Calculated properties

cobalt silicide (CoSi2) (Fm-3m, no. 225), randomly distributed substitutional Sb on Si sites, 18% of Si sites, equivalent to 12.1 per 100 total lattice sites / LDA on PBEsol geometries / density of states at the Fermi level 0.29 states/(eV atom)
Ni-Al compound Ni2Al3 (P-3m1, no. 164), substrate-free layer, 2.84 nm thick, parallel to the (10-10) plane, 25-layer slab, Al-terminated on both sides / RPBE on rescaled r2SCAN geometries / density of states at the Fermi level 0.293 states/(eV atom)
W (Im-3m, no. 229), substrate-free layer, 1.12 nm thick, parallel to the (110) plane, 5 atomic layers thick, top surface covered by an ordered nitrogen overlayer at 7 atoms nm⁻² / r2SCAN / density of states at the Fermi level (per atom of the conductor) 0.561 states/(eV atom)
cobalt silicide (CoSi) (P213, no. 198), substrate-free layer, 1.75 nm thick, parallel to the (100) plane, 32 atomic layers thick, Co/Si termination on both sides, each cut 0.87 Å above the adjacent Co/Si layer, ordered O adsorption on the top side at a coverage of 5.2 atoms/nm² / r2SCAN (remark: magnetic here, unlike the bulk, perhaps spuriously) / density of states at the Fermi level (per atom of the conductor) 0.254 states/(eV atom)
Pt (Fm-3m, no. 225), substrate-free layer, 0.68 nm thick, parallel to the (111) plane, 3 atomic layers thick, top surface covered by an ordered oxygen overlayer at 7.5 atoms nm⁻² / RPBE on rescaled PBEsol geometries / density of states at the Fermi level (per atom of the conductor) 1.39 states/(eV atom)
Ir (Fm-3m), randomly placed Hf atoms on Ir sites, 12.0 per 100 lattice sites / LDA on PBEsol geometries / density of states at the Fermi level 0.83 states/(eV atom)
Cu (Fm-3m, no. 225), randomly distributed substitutional Mo on Cu sites, concentration of 2.9 per 100 lattice sites, magnetic moments initialized parallel / LDA on PBEsol geometries (remark: relaxed without spin) / density of states at the Fermi level 0.36 states/(eV atom)
osmium silicide (OsSi) (Pm-3m, no. 221), substrate-free layer, 1.46 nm thick, parallel to the (110) plane, 7-atomic-layer-thick film / RPBE on rescaled r2SCAN geometries / density of states at the Fermi level 0.387 states/(eV atom)